First-principles data

## Nb3Pd (Cmmm)
r2SCAN meta-GGA results
number of 4d electrons per niobium atom in filled states: 4.2
band center ε_4d − EF of occupied Nb states: -1.81 eV
number of 4d electrons per palladium atom in filled states: 9.2
band center ε_4d − EF of occupied Pd states: -3.44 eV

## (C10H10N2I)(PF6) (C2/m)
r2SCAN+rVV10 results
energy separation ΔE to the next valence band: 0.39 eV